Calculated properties

At the HISS level, the (11-20) surface of V3Ru4Zn in R-3m (10.5 Å film) shows an electron work function of 4.84 eV.